Simulation summary

When NiP3Si2 (Imm2, #44) is calculated with HSE06, the frequency of the lowest Γ-point optical mode (negative values denote imaginary frequencies) is 140.3 1/cm.